Simulation summary

bare Ru(0001), surface Ru atom (bonded to 9 Ru, and to C and Zr of the adsorbate; 0.2 Å above the adsorbate-free surface's top heavy atom) beside intact adsorbed ZrCp(NMe2)3, coverage 0.99 per nm² | r2SCAN+rVV10 (remark: partly dissociated, with a bond stretched by over 18%) | shortest Ru–Ru bond length: 2.67 Å | upper end of the Ru–Ru bond-length range: 2.79 Å | Ru–C bond length to the adsorbate: 2.22 Å | Ru–Zr bond length to the adsorbate: 2.74 Å